First-principles data

formula	symmetry	system	method	remark	result
Ru₂CoCu(110)	Pmmm	4.2 Å film	SevenNet-l3i5 (machine-learned potential)	-	γ_surf 1.67 J/m^2
InAlN₂(112̄0)	P3m1	8.3 Å film	revPBE+D3(BJ)	-	E_vac − E_VBM 5.19 eV
Ti₂RuCu(110)	P4/mmm	4.3 Å film	rev-vdW-DF2	doubtful: it includes the strain energy of another functional's geometry	γ_surf 2.09 J/m^2
AgCu₂	P3̄m1	-	r2SCAN	-	cell volume per atom 13.6 Å3/atom
MgAu₂PbSn₂	R3m	-	PET-MAD-S 1.6 (machine-learned potential)	-	elastic stiffness constant C44 21.74 GPa
InGaTe₂	I222	-	LDA	doubtful: it includes the strain energy of another functional's geometry	enthalpy of formation -0.17 eV atom⁻¹
SiO2	I41/amd	B substituting for Si, 1 in 10	LDA	doubtful	total spin magnetic moment of the cell 0.000 μ_B; max. atomic spin moment ms 0.000 μ_B
NiSi	-	(001) thin film, about 9 Å thick, with Fe for the outermost Ni	LDA	-	electronic DOS in a window of about ±0.2 eV centered on the Fermi energy 0.545 states/eV per atom; near-EF spin polarization 3.99 %; max. atomic spin moment ms 0.382 μ_B
Sr₃Ca₅In₂Bi₂	Fmm2	-	PET-OMat-S (machine-learned potential)	-	bulk modulus K 25 GPa
Zn2Cd2SSeTe2	Pmm2	-	PBEsol	-	enthalpy of formation -0.49 eV atom⁻¹
PdSeO₃	-	neutral O-site vacancy (3-fold site) in a sheet, 20-atom cell, from the pure elements	PBE	-	formation energy 2.04 eV
zinc-blende SiGe(110)	-	9.8 Å film, hydrogen-capped	PBEsol	-	E_vac − E_VBM 4.47 eV